First-principles data

When a (010)-oriented CaClCs2I3 surface (space group Immm) (9.1 Å film) is calculated with HSE, the average distance from each atom to its closest neighbor is 3.230 Å, the film thickness (nucleus to nucleus) is 6.631 Å and the shortest interatomic contact is 2.706 Å.
When the (110) surface plane of NbRuCu intermetallic (space group I4mm) (11.4 Å film) is calculated with r²SCAN, the average distance from each atom to its closest neighbor is 2.581 Å, the film thickness (nucleus to nucleus) is 9.304 Å and the shortest interatomic contact is 2.470 Å.
When the (100) surface plane of sodium gold oxide (Na3AuO2) (space group P42/mnm) (14.5 Å film) is calculated with HSE, the average distance from each atom to its closest neighbor is 2.130 Å, the film thickness (nucleus to nucleus) is 14.44 Å and the shortest interatomic contact is 1.965 Å.
We ran r²SCAN on the (110) surface plane of tantalum ruthenium silicide (TaRu5Si4) (space group P4/mmm) (6.2 Å film) and found that its average distance from each atom to its closest neighbor is 2.508 Å, its film thickness (nucleus to nucleus) is 4.596 Å and its shortest interatomic contact is 2.451 Å.
We ran r²SCAN on the (001) surface plane of Zr2Sn intermetallic (space group Pnma) (18.2 Å film) and found that its average distance from each atom to its closest neighbor is 2.985 Å, its film thickness (nucleus to nucleus) is 16.89 Å and its shortest interatomic contact is 2.894 Å.
We ran r2SCAN+D3(BJ) on a nanosheet of 1T-HfSe2 (space group P-3m1) (4 layers) and found that its average distance from each atom to its closest neighbor is 2.663 Å, its separation of the outermost nuclei along the surface normal is 21.73 Å and its mean interlayer spacing ⟨d⟩ is 6.207 Å.
When the (100) surface of GdMn2Si2 (space group I4/mmm) (3.9 Å film) is calculated with GGA-PBEsol, the average distance from each atom to its closest neighbor is 2.450 Å, the film thickness (nucleus to nucleus) is 2.314 Å and the shortest interatomic contact is 2.336 Å.
When the (100) surface of CaMn2NP (space group Cmcm) (3.6 Å film) is calculated with r²SCAN, the average distance from each atom to its closest neighbor is 2.041 Å, the film thickness (nucleus to nucleus) is 2.220 Å and the shortest interatomic contact is 1.851 Å.
We ran r²SCAN on the (110) surface plane of Y3Cu4Zn2 intermetallic (space group C2/m) (15.5 Å film) and found that its average distance from each atom to its closest neighbor is 2.609 Å, its film thickness (nucleus to nucleus) is 14.04 Å and its shortest interatomic contact is 2.375 Å.
We ran r²SCAN on a (11-20)-oriented BaFeIO6 surface (space group P312) (5.2 Å film) (remark: not the ground state) and found that its average distance from each atom to its closest neighbor is 1.872 Å, its film thickness (nucleus to nucleus) is 4.332 Å and its shortest interatomic contact is 1.656 Å.
When the (110) surface plane of Ca5PdAu4 intermetallic (space group P4/mmm) (10.0 Å film) is calculated with r²SCAN, the average distance from each atom to its closest neighbor is 2.972 Å, the film thickness (nucleus to nucleus) is 7.878 Å and the shortest interatomic contact is 2.866 Å.
When the (110) surface of AuAl (space group P4/nmm) (10.0 Å film) is calculated with r²SCAN, the average distance from each atom to its closest neighbor is 2.594 Å, the film thickness (nucleus to nucleus) is 7.756 Å and the shortest interatomic contact is 2.572 Å.
When the (11-20) surface of KLaSSe (space group R3m) (8.6 Å film) is calculated with HSE, the average distance from each atom to its closest neighbor is 2.892 Å, the film thickness (nucleus to nucleus) is 6.701 Å and the shortest interatomic contact is 2.725 Å.
We ran r²SCAN on a (110)-oriented C2N3Zr5 surface (space group I4/mmm) (6.9 Å film) and found that its average distance from each atom to its closest neighbor is 2.245 Å, its film thickness (nucleus to nucleus) is 4.761 Å and its shortest interatomic contact is 2.160 Å.
We ran HSE on the (11-20) surface plane of calcium lanthanum bismuth oxide (Ca2LaBiO6) (space group R-3) (9.0 Å film) and found that its average distance from each atom to its closest neighbor is 2.133 Å, its film thickness (nucleus to nucleus) is 7.536 Å and its shortest interatomic contact is 1.992 Å.
When a (110) film of Mg3Zn2In (about 9 Å thick (on the ordered crystal's own axes), with Ca for the outermost Mg) is calculated with GGA-PBEsol, the average distance from each atom to its closest neighbor is 2.826 Å, the separation of the outermost nuclei along the surface normal is 8.686 Å and the substituent–host NN distance in the slab is 3.002 Å.
We ran GGA-PBEsol on a (0001)-cut slab of Li (about 15 Å thick, with Mn for the outermost Li) and found that its average distance from each atom to its closest neighbor is 2.865 Å, its separation of the outermost nuclei along the surface normal is 11.76 Å and its substituent–host NN distance in the slab is 2.787 Å.
When a sheet of In2Sb4Se4Te5 (space group Cm) (2 layers) is calculated with r2SCAN+D3(BJ), the average distance from each atom to its closest neighbor is 2.857 Å, the separation of the outermost nuclei along the surface normal is 17.16 Å and the mean interlayer spacing ⟨d⟩ is 10.02 Å.
When the (110) surface plane of hafnium zirconium carbide (Hf2ZrC3) (space group I4/mmm) (6.9 Å film) is calculated with r²SCAN, the average distance from each atom to its closest neighbor is 2.271 Å, the film thickness (nucleus to nucleus) is 4.633 Å and the shortest interatomic contact is 2.228 Å.
We ran r²SCAN on the (110) surface plane of Au4Ag5 intermetallic (space group I4/mmm) (18.3 Å film) and found that its average distance from each atom to its closest neighbor is 2.883 Å, its film thickness (nucleus to nucleus) is 16.48 Å and its shortest interatomic contact is 2.862 Å.
We ran HSE on the (001) surface plane of magnesium zinc sulfide (MgZnS2) (space group Pnma) (13.7 Å film) and found that its average distance from each atom to its closest neighbor is 2.343 Å, its film thickness (nucleus to nucleus) is 12.07 Å and its shortest interatomic contact is 2.300 Å.
We ran r²SCAN on the (010) surface plane of palladium nickel telluride (Pd2NiTe4) (space group C2/m) (10.2 Å film) and found that its average distance from each atom to its closest neighbor is 2.591 Å, its film thickness (nucleus to nucleus) is 8.373 Å and its shortest interatomic contact is 2.457 Å.
When the (001) surface plane of Au5Cu6Zn intermetallic (space group Immm) (11.8 Å film) is calculated with r²SCAN, the average distance from each atom to its closest neighbor is 2.624 Å, the film thickness (nucleus to nucleus) is 9.954 Å and the shortest interatomic contact is 2.573 Å.
We ran GGA-PBEsol on the (001) surface plane of Fe4Zn3 intermetallic (space group I4/mmm) (10.0 Å film) and found that its average distance from each atom to its closest neighbor is 2.430 Å, its film thickness (nucleus to nucleus) is 8.207 Å and its shortest interatomic contact is 2.377 Å.